HSE06 gives Co on Ga's site in β-Ga2O3 (C2/m) (charge -1, spin 3/2, on the Ga site with 6 O at a mean 2.00 Å, about Cs symmetry, nucleus: Ga with 4 O at 1.84 Å, 3.44 Å from the atom with the most spin, mean of 2 alike) (remark: the isotropic part lacks core polarization) a ⁶⁹Ga A-tensor eigenvalue of least magnitude of 1.82 MHz, a middle principal value of A(⁶⁹Ga) by magnitude of 2.49 MHz and a largest-magnitude principal value of the ⁶⁹Ga hyperfine tensor of 3.24 MHz.
HSE06 gives the Hᵢ–Va_Ga center in wurtzite GaN (charge +1, spin 3/2, about Cs symmetry, nucleus: Ga with 4 N at 1.93 to 1.94 Å, 1.94 Å from the atom with the most spin, mean of 2 alike, the lower in isotropic coupling's size of 2 such) (remark: a state with opposed spins is lower; the ground state is unsure; the isotropic part lacks core polarization) a ⁶⁹Ga A-tensor eigenvalue of least magnitude of -34.6 MHz, a middle principal value of A(⁶⁹Ga) by magnitude of -34.9 MHz and a largest-magnitude principal value of the ⁶⁹Ga hyperfine tensor of -35.8 MHz.
HSE06 gives an As_Ga center in zinc-blende GaAs (No. 216) (charge +1, spin 1/2, about Td symmetry, nucleus: Ga with 4 As at 2.45 to 2.46 Å, 6.13 Å from the atom with the most spin, mean of 12 alike) (remark: the isotropic part lacks core polarization) a ⁶⁹Ga A-tensor eigenvalue of least magnitude of 19.4 MHz, a middle principal value of A(⁶⁹Ga) by magnitude of 19.4 MHz and a largest-magnitude principal value of the ⁶⁹Ga hyperfine tensor of 22.4 MHz.
HSE06 predicts that a vacancy of Ga in InGaZnO4 (P2/m) (Ga and Zn ordered in rows, charge -2, spin 1/2, about Cs symmetry, nucleus: Ga with 5 O at 1.82 to 2.18 Å, 3.92 Å from the atom with the most spin, mean of 2 alike) (remark: this charge is never the stable one; a lower, rearranged state exists; the state is in doubt; the isotropic part lacks core polarization) has a ⁶⁹Ga A-tensor eigenvalue of least magnitude of -3.83 MHz, a middle principal value of A(⁶⁹Ga) by magnitude of -5.82 MHz and a largest-magnitude principal value of the ⁶⁹Ga hyperfine tensor of -6.25 MHz.
HSE06 predicts that an O_P center in zinc-blende GaP (charge 0, spin 1/2, about C3v symmetry, nucleus: Ga with 1 O at 2.00 Å and 3 P at 2.36 to 2.40 Å, 3.74 Å from the atom with the most spin, mean of 3 alike) (remark: the isotropic part lacks core polarization) has a ⁶⁹Ga A-tensor eigenvalue of least magnitude of 46.6 MHz, a middle principal value of A(⁶⁹Ga) by magnitude of 47.9 MHz and a largest-magnitude principal value of the ⁶⁹Ga hyperfine tensor of 64.3 MHz.